First-principles data

gaseous Ba(NEtMe)2 was studied in PBE0-D3(BJ), where its Ba-N distance (centre to ligand) equals 2.411 Å, its intrinsic atomic orbital charge on the central Ba equals 1.91 e and its Bader charge on the central Ba equals 1.50 e.